{"formula": "Cu2MgTiO4", "sg": "C2/m", "xc": "HSE06 hybrid DFT", "theoretical E_g [eV]": 2.18}